According to DD-r2SCANH with spin-orbit coupling, ZnAlSbTe in R3m has an excess of the least direct gap over the band gap by DD-r2SCANH of 0.00 eV. According to DD-r2SCANH with spin-orbit coupling, ZnAs2 in P21/c has an excess of the least direct gap over the band gap by DD-r2SCANH of 0.00 eV. According to DD-r2SCANH with spin-orbit coupling, Cd4ZnS5 in I-4 has an excess of the least direct gap over the band gap by DD-r2SCANH of 0.00 eV. According to DD-r2SCANH with spin-orbit coupling, Cs2PbO2 in P-1 has an excess of the least direct gap over the band gap by DD-r2SCANH of 0.00 eV. According to DD-r2SCANH, magnesium orthosilicate in P-3m1 has an excess of the least direct gap over the band gap by DD-r2SCANH of 0.00 eV. According to DD-r2SCANH with spin-orbit coupling, MgInAlTe4 in I-4 has an excess of the least direct gap over the band gap by DD-r2SCANH of 0.21 eV. According to DD-r2SCANH with spin-orbit coupling, monoclinic cesium tin chloride in P21/c has an excess of the least direct gap over the band gap by DD-r2SCANH of 0.00 eV. According to DD-r2SCANH with spin-orbit coupling, AlSiTe in R-3m has an excess of the least direct gap over the band gap by DD-r2SCANH of 0.31 eV. At the DD-r2SCANH with spin-orbit coupling level, Sc4Ga2O9 in P21/c shows an excess of the least direct gap over the band gap by DD-r2SCANH of 0.00 eV. According to DD-r2SCANH with spin-orbit coupling, CsAgP2O6 in P21/c has an excess of the least direct gap over the band gap by DD-r2SCANH of 0.00 eV. According to DD-r2SCANH with spin-orbit coupling, BaLaAuS3 in Cmcm has an excess of the least direct gap over the band gap by DD-r2SCANH of 0.16 eV. At the DD-r2SCANH with spin-orbit coupling level, Cd2SnSiP4 in I-4 shows an excess of the least direct gap over the band gap by DD-r2SCANH of 0.00 eV. According to DD-r2SCANH with spin-orbit coupling, LiCd2InTe4 in I-42m has an excess of the least direct gap over the band gap by DD-r2SCANH of 0.00 eV. At the DD-r2SCANH with spin-orbit coupling level, CsBaBi in Pnma shows an excess of the least direct gap over the band gap by DD-r2SCANH of 0.00 eV. At the DD-r2SCANH with spin-orbit coupling level, double perovskite Ba2LuNbO6 shows an excess of the least direct gap over the band gap by DD-r2SCANH of 0.00 eV. According to DD-r2SCANH with spin-orbit coupling, potassium plumbite in P-1 has an excess of the least direct gap over the band gap by DD-r2SCANH of 0.00 eV. According to DD-r2SCANH with spin-orbit coupling, kesterite Cu2BeSnSe4 has an excess of the least direct gap over the band gap by DD-r2SCANH of 0.00 eV. According to DD-r2SCANH with spin-orbit coupling, Sr3Sc4O9 in R3 has an excess of the least direct gap over the band gap by DD-r2SCANH of 0.05 eV. According to DD-r2SCANH with spin-orbit coupling, CuAlSnSe4 in I-4 has an excess of the least direct gap over the band gap by DD-r2SCANH of 0.00 eV. At the DD-r2SCANH with spin-orbit coupling level, hexagonal perovskite Ba5Ta4O15 shows an excess of the least direct gap over the band gap by DD-r2SCANH of 0.01 eV. At the DD-r2SCANH with spin-orbit coupling level, Ruddlesden–Popper Sr4Ti3O10 shows an excess of the least direct gap over the band gap by DD-r2SCANH of 0.32 eV. According to DD-r2SCANH with spin-orbit coupling, Bi3SbS6 in P21/m has an excess of the least direct gap over the band gap by DD-r2SCANH of 0.08 eV. At the DD-r2SCANH with spin-orbit coupling level, K2ZnTe2 in Ibam shows an excess of the least direct gap over the band gap by DD-r2SCANH of 0.22 eV. According to DD-r2SCANH with spin-orbit coupling, Al2TeS2 in Cc has an excess of the least direct gap over the band gap by DD-r2SCANH of 0.06 eV. At the DD-r2SCANH with spin-orbit coupling level, Cu2MgSiSe2S2 in C2 shows an excess of the least direct gap over the band gap by DD-r2SCANH of 0.00 eV. At the DD-r2SCANH with spin-orbit coupling level, InGeSe in R-3m shows an excess of the least direct gap over the band gap by DD-r2SCANH of 0.00 eV. According to DD-r2SCANH with spin-orbit coupling, ZnC5PO3NH6Cl2 in P21/c has an excess of the least direct gap over the band gap by DD-r2SCANH of 0.04 eV. At the DD-r2SCANH with spin-orbit coupling level, Sr6Y2Ga4O15 in P2/c shows an excess of the least direct gap over the band gap by DD-r2SCANH of 0.00 eV. According to DD-r2SCANH with spin-orbit coupling, orthorhombic BaZn2As2 has an excess of the least direct gap over the band gap by DD-r2SCANH of 0.00 eV. At the DD-r2SCANH with spin-orbit coupling level, Sr2CaTi3O9 in P4/mmm shows an excess of the least direct gap over the band gap by DD-r2SCANH of 0.40 eV. At the DD-r2SCANH level, potassium chloride shows an excess of the least direct gap over the band gap by DD-r2SCANH of 0.00 eV. According to DD-r2SCANH with spin-orbit coupling, PbGa4O7 in Pmn21 has an excess of the least direct gap over the band gap by DD-r2SCANH of 0.52 eV.